(101) surface of α-cristobalite SiO$_{2}$ with 4.9 Q³ silanols/nm², band of the O-H stretch of weakly hydrogen-bonded OH bonded to Si (4 modes per cell) at the reacting site after the step O-H* + MoOCl4 → O-MoOCl3* + HCl, 1.6 nm² surface cell by rev-vdW-DF2 (remark: not checked against measurements; the product may have lower forms) => infrared intensity (per cell, field normal to the surface) 110 km/mol